With diffusion Monte Carlo on cohesion (with LDA's fixed nodes, against r2SCAN+rVV10), we obtain for MgAs₄ in P4₁2₁2 a DMC correction to E_coh of -0.13 eV/atom.

Calculations on NaMg₄As₃ in R3̄m with diffusion Monte Carlo on cohesion (with LDA's fixed nodes, against r2SCAN) yield a DMC correction to E_coh of -0.08 eV/atom.

With diffusion Monte Carlo on cohesion (with LDA's fixed nodes, against r2SCAN+rVV10), we obtain for ordered BeTe₀.₅Se₀.₅ in I4̄2d a DMC correction to E_coh of -0.25 eV/atom.

With diffusion Monte Carlo on cohesion (with LDA's fixed nodes, against r2SCAN+rVV10), we obtain for scheelite-type sodium periodate a DMC correction to E_coh of -0.20 eV/atom.

With diffusion Monte Carlo on cohesion (with LDA's fixed nodes, against r2SCAN+rVV10), we obtain for Sc₃SbS₆ in R3 a DMC correction to E_coh of -0.31 eV/atom.

Calculations on α-beryllium iodide with diffusion Monte Carlo on cohesion (with LDA's fixed nodes, against r2SCAN+rVV10) yield a DMC correction to E_coh of -0.18 eV/atom.

With diffusion Monte Carlo on cohesion (with LDA's fixed nodes, against r2SCAN+rVV10), we obtain for antimony telluroiodide in P3m1 a DMC correction to E_coh of -0.20 eV/atom.

Calculations on (ClO₂)SbF₆ in P2/c with diffusion Monte Carlo on cohesion (with LDA's fixed nodes, against r2SCAN+rVV10) yield a DMC correction to E_coh of -0.16 eV/atom.

Calculations on 1T-Sc₂CCl₂ in P3̄m1 with diffusion Monte Carlo on cohesion (with LDA's fixed nodes, against r2SCAN) yield a DMC correction to E_coh of -0.08 eV/atom.

Calculations on 3C-silicon carbide in F4̄3m with diffusion Monte Carlo on cohesion (with LDA's fixed nodes, against r2SCAN) yield a DMC correction to E_coh of 0.04 eV/atom.

Calculations on Li₃ScBr₄Cl₂ in C2 with diffusion Monte Carlo on cohesion (with LDA's fixed nodes, against r2SCAN) yield a DMC correction to E_coh of 0.06 eV/atom.

Calculations on anti-Ruddlesden-Popper Ca₄Sb₂O in I4/mmm with diffusion Monte Carlo on cohesion (with LDA's fixed nodes, against r2SCAN+rVV10) yield a DMC correction to E_coh of -0.40 eV/atom.

With diffusion Monte Carlo on cohesion (with LDA's fixed nodes, against r2SCAN), we obtain for Be₉Al₂P₈ in P4̄ a DMC correction to E_coh of -0.22 eV/atom.

Calculations on scandium oxysulfide in P3̄m1 with diffusion Monte Carlo on cohesion (with LDA's fixed nodes, against r2SCAN) yield a DMC correction to E_coh of -0.08 eV/atom.

Calculations on wurtzite-derived beryllium silicon nitride with diffusion Monte Carlo on cohesion (with LDA's fixed nodes, against r2SCAN) yield a DMC correction to E_coh of -0.04 eV/atom.

Calculations on rocksalt magnesium oxide with diffusion Monte Carlo on cohesion (with LDA's fixed nodes, against r2SCAN) yield a DMC correction to E_coh of -0.12 eV/atom.

With diffusion Monte Carlo on cohesion (with LDA's fixed nodes, against r2SCAN), we obtain for Ca₂Y₂BeN₄ in I4/mmm a DMC correction to E_coh of -0.12 eV/atom.

With diffusion Monte Carlo on cohesion (with LDA's fixed nodes, against r2SCAN+rVV10), we obtain for zinc-blende AlP in F-43m a DMC correction to E_coh of -0.17 eV/atom.

Calculations on Be10Al2C5N2 in R3m with diffusion Monte Carlo on cohesion (with LDA's fixed nodes, against r2SCAN) yield a DMC correction to E_coh of -0.24 eV/atom.

With diffusion Monte Carlo on cohesion (with LDA's fixed nodes, against r2SCAN), we obtain for NaSc(CO₃)₂ in R3̄ a DMC correction to E_coh of -0.03 eV/atom.

Calculations on Na₂CaO₂ in P3̄m1 with diffusion Monte Carlo on cohesion (with LDA's fixed nodes, against r2SCAN) yield a DMC correction to E_coh of -0.02 eV/atom.

Calculations on cubic antiperovskite Mg₃AsN with diffusion Monte Carlo on cohesion (with LDA's fixed nodes, against r2SCAN+rVV10) yield a DMC correction to E_coh of -0.27 eV/atom.

Calculations on Sr₃Al₂P₄ in C2/c with diffusion Monte Carlo on cohesion (with LDA's fixed nodes, against r2SCAN) yield a DMC correction to E_coh of -0.10 eV/atom.

Calculations on orthorhombic lithium magnesium nitride with diffusion Monte Carlo on cohesion (with LDA's fixed nodes, against r2SCAN+rVV10) yield a DMC correction to E_coh of -0.11 eV/atom.